Calculated properties

Within PET-OMat-S (machine-learned potential), Sc₄AsP₃S₈Se₈ in C2 (remark: without LO-TO splitting) is found to have a highest phonon wavenumber at q = 0 (without LO–TO splitting) of 560 cm^-1.